First-principles data

| Crystal | Space group | Functional | Result |
|---|---|---|---|
| Zr-Ir-Sn compound Zr6IrSn2 | #189 | r²SCAN | mean net atomic charge of Zr from Bader analysis 1.06 e; mean net atomic charge of Ir from Bader analysis -2.80 e; mean net atomic charge of Sn from Bader analysis -1.79 e |
| CuTcO4Br | C2/m | r²SCAN+U | mean net atomic charge of Cu from Bader analysis 0.99 e; mean net atomic charge of Tc from Bader analysis 2.60 e; mean net atomic charge of O from Bader analysis -0.84 e; mean net atomic charge of Br from Bader analysis -0.24 e |